{"compound": "ordered Si₀.₂₅Ge₀.₇₅O₂", "space_group": "P1, No. 1", "method": "DFT (PBEsol)", "static permittivity": 4.9}
{"compound": "CsCuS", "space_group": "Cmcm", "method": "HSE06 hybrid DFT", "theoretical band gap [eV]": 2.70}
{"compound": "TeAsBr", "space_group": "P3m1, No. 156", "method": "HSE06+D3", "lowest optical phonon at the zone centre (negative if imaginary) [cm⁻¹]": 71.99}
{"compound": "ScSb₃Se₂Te₄", "space_group": "Pm, No. 6", "method": "optB88-vdW", "hole mass (harmonic mean over directions) [m_e]": 0.231}
{"compound": "Al₂Ag₂MgSr", "space_group": "C2/m, No. 12", "method": "WC", "density of states within about 0.4 eV of the Fermi level [states/eV per atom]": 0.403}
{"compound": "RhTa", "space_group": "P4/nmm, No. 129", "method": "r2SCAN meta-GGA", "resistivity times mean free path, ρλ (in the basal plane) [10⁻¹⁶ Ω m²]": 6.784, "resistivity times mean free path, ρλ (along c) [10⁻¹⁶ Ω m²]": 15.91}
{"compound": "Pd₇V", "space_group": "I4/mmm, No. 139", "method": "HSE06 hybrid DFT", "remark": "without LO-TO splitting", "top optical phonon [cm⁻¹]": 238}
{"compound": "GaRhV₆", "space_group": "Pm3̄, No. 200", "method": "HSE06 hybrid DFT", "volume [Å³ per atom]": 13.2}
{"compound": "Si₂CGe", "space_group": "Fmm2, No. 42", "method": "GFN1-xTB (tight binding)", "volume [Å³ per atom]": 17.8}
{"compound": "LaBrI₂", "space_group": "Cmcm, No. 63", "method": "HSE06+D3", "volume [Å³ per atom]": 38.2}
{"compound": "YCuC2", "space_group": "Amm2", "method": "MACE-MPA-0 (machine-learned potential)", "lowest optical phonon at the zone centre (negative if imaginary) [cm⁻¹]": 126.8}
{"compound": "ordered Sn₀.₃₇₅Ge₀.₂₅Si₀.₃₇₅", "space_group": "P3m1, No. 156", "method": "PET-OMat-S (machine-learned potential)", "lowest optical phonon at the zone centre (negative if imaginary) [cm⁻¹]": 13.57}
{"compound": "PbHg₃Se₄", "space_group": "P4̄3m, No. 215", "method": "DFT-LDA", "remark": "doubtful: the gap is so narrow that the bands may be inverted", "hole mass (harmonic mean over directions) [m_e]": 1.241}
{"compound": "BaPt2Cd", "space_group": "R-3m", "method": "DFT-LDA", "volume [Å³ per atom]": 24.6}
{"compound": "Ca₆Se₃O₂", "space_group": "C2/m, No. 12", "system": "(001)-plane biaxial strain: +1%, cell clamped out of plane", "method": "DFT (PBEsol)", "theoretical band gap [eV]": 0.00}
{"compound": "ordered TiTa₀.₅Nb₁.₅", "space_group": "Cmmm, No. 65", "method": "PET-OMAD-S (machine-learned potential)", "lowest optical phonon at the zone centre (negative if imaginary) [cm⁻¹]": 61.96}
{"compound": "LiZn2GaMg", "space_group": "I-4m2", "method": "PET-MAD-S 1.6 (machine-learned potential)", "volume [Å³ per atom]": 18.6}
{"compound": "ordered Mg₀.₇₅Cd₀.₂₅Te₀.₇₅S₀.₂₅", "space_group": "R3m, No. 160", "method": "DFT-LDA", "energy of formation [eV per atom]": -0.82}
{"compound": "cubic spinel In₂CdO₄", "method": "evGW0@PBEsol", "theoretical band gap [eV]": 2.12}
{"compound": "Heusler SnRh₂Mn", "space_group": "Fm3̄m, No. 225", "method": "PBEsol+DMFT", "theoretical band gap [eV]": 0.00}
{"compound": "Cd₂Sc₂C", "space_group": "R3̄m, No. 166", "method": "DFT (PBEsol)", "volume [Å³ per atom]": 18.4}
{"compound": "YCu3B2", "space_group": "P6/mmm", "method": "AM05", "density of states within about 0.2 eV of the Fermi level [states/eV per atom]": 0.537}
{"compound": "InZr₂N", "space_group": "P6₃/mmc, No. 194", "system": "(0001) biaxial strain, ε = +0.75%", "method": "r2SCAN meta-GGA", "remark": "without LO-TO splitting", "top optical phonon [cm⁻¹]": 496}
{"compound": "ordered Mg₀.₅Hg₀.₅PbP₂", "space_group": "I4̄, No. 82", "method": "DFT (PBEsol)", "elastic constant C44 [GPa]": 31.90, "Poisson's ratio (Hill average)": 0.317, "longitudinal speed of sound in a polycrystal [km/s]": 3.787, "transverse speed of sound in a polycrystal [km/s]": 1.960, "elastic Debye temperature [K]": 219.5}
{"compound": "Sc₂PN", "space_group": "P4/mmm, No. 123", "system": "at a pressure of 1.5 GPa", "method": "DFT (PBEsol)", "lowest optical phonon at the zone centre (negative if imaginary) [cm⁻¹]": -157.6}
{"compound": "GeSO", "space_group": "Cm, No. 8", "method": "r2SCAN+rVV10", "mean distance from S to its 3 nearest neighbours [Å]": 2.334, "mean distance from O to its 3 nearest neighbours [Å]": 1.985}
{"compound": "ordered In₁.₅Ga₀.₅NAs", "space_group": "Cm, No. 8", "system": "(010) biaxial strain, ε = -1%", "method": "DFT (PBEsol)", "lowest optical phonon at the zone centre (negative if imaginary) [cm⁻¹]": 41.11}
{"compound": "ordered Sc₀.₅Al₀.₅N", "space_group": "C2/m, No. 12", "method": "PET-OMAD-S (machine-learned potential)", "bulk modulus [GPa]": 180}
{"compound": "CuGePSe", "space_group": "R3m, No. 160", "method": "DFT (PBEsol)", "remark": "without LO-TO splitting", "top optical phonon [cm⁻¹]": 376}
{"compound": "Rh₃AsP", "space_group": "I2₁2₁2₁, No. 24", "system": "(100) biaxial strain, ε = +1.6%", "method": "DFT (PBEsol)", "lowest optical phonon at the zone centre (negative if imaginary) [cm⁻¹]": -76.33}
{"compound": "Rh₂LaB₂N", "space_group": "I4/mmm, No. 139", "method": "r2SCAN meta-GGA", "resistivity from phonons at 300 K (in the basal plane) [μΩ cm]": 10.75, "resistivity from phonons at 300 K (along c) [μΩ cm]": 10.28, "electron-phonon coupling constant λ": 0.212, "electrons' mean free path at 300 K [nm]": 20.54}
{"compound": "ordered Ba₀.₅Sr₀.₅FeC₃", "space_group": "Fm3̄m, No. 225", "method": "r2SCAN meta-GGA", "remark": "doubtful", "volume [Å³ per atom]": 12.6}